PdMn₂Sc₃Ge₃ in Amm2, No. 38 was studied in r²SCAN, where its states at the Fermi level equals 0.36 per eV per atom.
RbLiTlBi in R3m was studied in r2SCAN+rVV10, where its states at Fermi level with spin-orbit coupling equals 0.03 per eV per atom.
Within r2SCAN+U, BiCoVO5 in P-1 is found to have an electron mass (at 8° from [101]) of 3.1 m_e, an electron mass (at 20° from [11−1]) of 5.7 m_e and an electron mass (at 22° from [011]) of 13 m_e.
Within HSE06, NaLi2CuF6 in R3 is found to have a calculated band gap of 4.23 eV.
Within r²SCAN, CsK3Cd2Pb2 in Pm is found to have an electron density of states mass of 0.56 m_e, an effective density of conduction states at 300 K of 1e+19 per cm³, a distance to the next conduction band of 0.40 eV, a hole mass of 1.3 m_e, a hole density of states mass of 2.3 m_e and an effective density of valence states at 300 K of 8.5e+19 per cm³.
Cr₂MnMgSe₆ in R3, No. 146 was studied in r²SCAN, where its elastic constant (C11) equals 124 GPa, its elastic constant (C12) equals 46.2 GPa, its elastic constant (C13) equals 52.7 GPa, its elastic constant (C33) equals 109 GPa, its elastic constant (C44) equals 44.9 GPa and its elastic constant (C14) equals -5.9 GPa.
ZnAgY in P6₃/mmc, No. 194 was studied in r²SCAN, where its energy of formation equals -0.35 eV per atom.
FeCr₂Ge in Ama2, No. 40 was studied in r²SCAN, where its volume equals 13.2 Å³ per atom.
Within r2SCAN+rVV10, C₂₄H₃₆N₂O₆ in P1̄, No. 2 is found to have a nearest neighbours (H–O) of 0.98 Å, a nearest neighbours (H–N) of 1.04 Å, a nearest neighbours (C–H) of 1.08 Å, a nearest neighbours (C–O) of 1.26 Å and a nearest neighbours (C–C) of 1.34 Å.
Within r²SCAN, BaSrCeBiO6 in P-1 is found to have a field gradient Vzz (Ba) of -5.56 ×10²¹ V/m², a field gradient's asymmetry (Ba) of 0.73, a quadrupole coupling size (Ba) of 31.7 MHz, a highest NQR line (Ba) of 17.2 MHz, a field gradient Vzz (Sr) of -7.05 ×10²¹ V/m² and a field gradient's asymmetry (Sr) of 0.26.
Within r2SCAN+rVV10, TlNaTeBr₆ in P3̄1c, No. 163 is found to have a calculated least direct gap of 2.04 eV and a calculated band gap with spin-orbit coupling of 1.63 eV.
Within r2SCAN+rVV10, PaTl₅S₄ in C2/m, No. 12 is found to have a resistivity times mean free path along worst axis of 180 ×10⁻¹⁶ Ω m².
BaGe₂Br₆ in C2/m, No. 12 was studied in r2SCAN+rVV10, where its mean Bader charge (Ba) equals 1.58 e, its mean Bader charge (Ge) equals 0.99 e and its mean Bader charge (Br) equals -0.59 e.
Within r²SCAN, In₅AgCa in P4/mmm, No. 123 is found to have a colour CIELAB (L*) of 90, a colour CIELAB (a*) of 0.00, a colour CIELAB (b*) of 4 and a colour CIELAB (C*) of 4.
MgPt2Zn2Ga2 in R-3m was studied in r²SCAN, where its mean Bader charge (Mg) equals 1.65 e, its mean Bader charge (Pt) equals -1.60 e, its mean Bader charge (Zn) equals 0.43 e and its mean Bader charge (Ga) equals 0.36 e.
VBaOF₅ in Pbcm, No. 57 was studied in r²SCAN, where its hole mass (along c) equals 4.0 m_e, its hole mass (along a) equals 22 m_e and its hole mass (along b) equals 26 m_e.